We ran r2SCAN+rVV10 on CSi9 in R3m and found that its density of states at the Fermi energy is 0.029 states/eV per atom.
When Zr$_{3}$O in R$\bar{3}$c is calculated with DFT-PBE, the density of states at the Fermi energy is 0.394 states/eV per atom.
We ran DFT-PBE on VNiZn in Imm2 and found that its density of states at the Fermi energy is 0.884 states/eV per atom and its Fermi velocity averaged over the Fermi surface is 2.160 10⁵ m/s.
We ran DFT (r2SCAN) on Mn$_{2}$Fe$_{3}$ in C2/m and found that its density of states at the Fermi energy is 0.904 states/eV per atom, its spin polarisation in the vicinity of the Fermi level is 52.02 % and its highest spin magnetic moment among all atomic sites is 2.433 Bohr magnetons.
We ran r2SCAN+SOC on YNbC2 in R-3m and found that its density of states at the Fermi energy is 0.150 states/eV per atom.
We ran DFT (LDA) on Pb$_{2}$CuH$_{6}$ in I4/mmm and found that its density of states at the Fermi energy is 0.144 states/eV per atom.
When Ni$_{2}$AgSn in Fm$\bar{3}$m (+2.4% biaxial strain parallel to (111), zero out-of-plane strain) is calculated with DFT (r2SCAN), the density of states at the Fermi energy is 0.568 states/eV per atom, the Fermi velocity averaged over the Fermi surface is 6.297 10⁵ m/s, the strain energy E$_{s}$ is 16.72 meV/atom and the average in-plane stress (tensile positive) is 7.234 GPa.
We ran MS2 on AgIn$_{2}$N in P4/mmm (constrained to the AgLi$_{2}$N lattice) and found that its density of states at the Fermi energy is 0.403 states/eV per atom and its Fermi velocity averaged over the Fermi surface is 6.232 10⁵ m/s.
We ran DFT-PBE on PdPtGeSi in Pm (at 2.5 GPa) and found that its density of states at the Fermi energy is 0.259 states/eV per atom.
When lutetium monoselenide in P6$_{3}$mc is calculated with BLYP, the density of states at the Fermi energy is 1.585 states/eV per atom and the Fermi velocity averaged over the Fermi surface is 2.247 10⁵ m/s.
We ran DFT (LDA) on PdAuSb in P4/nmm and found that its density of states at the Fermi energy is 0.477 states/eV per atom.
We ran WC on cubic SrNbO$_{3}$ (biaxial ε$_{∥}$ = -1.2%, (001) plane) (remark: doubtful: the k-mesh, or the interpolation on it, may be too coarse) and found that its density of states at the Fermi energy is 0.247 states/eV per atom.
When WSbI in P$\bar{6}$m2 is calculated with rev-vdW-DF2, the density of states at the Fermi energy is 0.916 states/eV per atom.
We ran optB88-vdW on LaVSe$_{4}$ in P$\bar{6}$m2 (remark: doubtful) and found that its density of states at the Fermi energy is 0.635 states/eV per atom.
When ordered Ta$_{0.5}$Nb$_{0.5}$ in Cmmm is calculated with DFT-PBEsol, the density of states at the Fermi energy is 1.425 states/eV per atom and the Fermi velocity averaged over the Fermi surface is 5.352 10⁵ m/s.
When L11 NiCu in R$\bar{3}$m is calculated with DFT-PBEsol, the density of states at the Fermi energy is 0.784 states/eV per atom and the Fermi velocity averaged over the Fermi surface is 3.875 10⁵ m/s.
We ran RPBE+D3 on AuSbSe2 in C2/m and found that its density of states at the Fermi energy is 0.244 states/eV per atom.
When fcc ruthenium metal is calculated with DFT-PBEsol, the density of states at the Fermi energy is 1.052 states/eV per atom and the Fermi velocity averaged over the Fermi surface is 6.903 10⁵ m/s.
We ran DFT (r2SCAN) on Ni$_{2}$SiAs in Pmn2$_{1}$ (constrained to the Ni$_{2}$GaAs lattice) (remark: doubtful) and found that its density of states at the Fermi energy is 0.398 states/eV per atom.
When Ti$_{2}$Fe$_{4}$SnC in P4/mmm is calculated with DFT-PBE, the density of states at the Fermi energy is 0.224 states/eV per atom.
We ran DFT-PBE on ZrMoP in P$\bar{6}$2m (biaxial ε$_{∥}$ = +0.8%, (0001) plane) and found that its density of states at the Fermi energy is 0.429 states/eV per atom.
We ran PW91 on CuMgO2 in P-6m2 and found that its density of states at the Fermi energy is 0.459 states/eV per atom, its Fermi velocity averaged over the Fermi surface is 2.938 10⁵ m/s and its highest spin magnetic moment among all atomic sites is 0.000 Bohr magnetons.
We ran RPBE on Y2MnIrPb2 in P-4m2 and found that its density of states at the Fermi energy is 0.668 states/eV per atom, its spin polarisation in the vicinity of the Fermi level is 60.66 % and its highest spin magnetic moment among all atomic sites is 3.820 Bohr magnetons.
When copper(II) oxide in Fm$\bar{3}$m (pressure: 12 GPa) is calculated with WC, the density of states at the Fermi energy is 0.671 states/eV per atom and the Fermi velocity averaged over the Fermi surface is 4.949 10⁵ m/s.
We ran DFT-PBEsol on PtPdZn$_{2}$ in Pmmm (biaxial ε$_{∥}$ = -1%, (001) plane) and found that its density of states at the Fermi energy is 0.197 states/eV per atom, its Fermi velocity averaged over the Fermi surface is 11.22 10⁵ m/s, its strain energy E$_{s}$ is 2.828 meV/atom and its average in-plane stress (tensile positive) is -3.103 GPa.
When PtAsCu$_{6}$ in Fm$\bar{3}$m (constrained to the PdPtCu$_{6}$ lattice) is calculated with RPBE, the density of states at the Fermi energy is 0.389 states/eV per atom.
When Ti$_{2}$S$_{3}$O in Amm2 (-0.8% [010] uniaxial strain) is calculated with DFT (LDA), the density of states at the Fermi energy is 0.071 states/eV per atom and the uniaxial stress (tension positive) is -1.771 GPa.
We ran vdW-DF-cx on PdPtCu6 in Fm-3m and found that its density of states at the Fermi energy is 0.374 states/eV per atom.
We ran DFT (LDA) on NaVSe$_{2}$ in R$\bar{3}$m and found that its density of states at the Fermi energy is 1.492 states/eV per atom, its Fermi velocity averaged over the Fermi surface is 1.044 10⁵ m/s, its spin polarisation in the vicinity of the Fermi level is 100 % and its highest spin magnetic moment among all atomic sites is 2.248 Bohr magnetons.
We ran DFT-PBE on fcc platinum and found that its density of states at the Fermi energy is 2.082 states/eV per atom, its Fermi velocity averaged over the Fermi surface is 3.873 10⁵ m/s, its shear modulus (VRH average) is 55.30 GPa, its Hill-averaged Young's modulus is 154.5 GPa, its elastic stiffness constant C$_{11}$ is 307.6 GPa and its elastic stiffness constant C$_{12}$ is 219.6 GPa. Measurements on Pt (Fm-3m) find a shear modulus of 64 GPa (fcc), a Young's modulus of 173 GPa (293 K, 99.9% Pt), a C11 of 346.7 GPa (fcc, 298 K) and a C12 of 251 GPa (cubic, single crystal, 298 K).
When Ta2S3Se in P3m1 is calculated with DFT (LDA), the density of states at the Fermi energy is 0.790 states/eV per atom.
When vanadium mononitride in Fm$\bar{3}$m (pressure: 9 GPa) is calculated with DFT-PBE, the density of states at the Fermi energy is 0.825 states/eV per atom and the Fermi velocity averaged over the Fermi surface is 4.619 10⁵ m/s.